Simulation summary

Q: What does r²SCAN give for a V_Sr× center in NbO3Sr in I4/mcm, no. 140 (40-atom host supercell)?
A: The mean radial shift ⟨Δr⟩ of the defect's first neighbours (negative if inward) is 0.075 Å and the maximum displacement of a host atom from its unrelaxed position is 0.154 Å.